{"compound": "non-crystalline In-Zn oxide of metal composition In:Zn = 1:2", "system": "In atom (bonded to 5 O; 3.73 Å from the defect) at an O vacancy (charge +2; the missing O was bonded to 1 In and 3 Zn; nearest metals Zn at 2.0 Å, Zn at 2.2 Å, In at 2.4 Å, Zn at 2.7 Å and Zn at 3.3 Å)", "method": "r2SCAN meta-GGA", "remark": "such values missed their lab check, which had only other elements; a learned potential made the glass; includes a lasting rearrangement of the glass", "quadrupole coupling C_Q of ¹¹⁵In [MHz]": -218, "field-gradient asymmetry η": 0.45}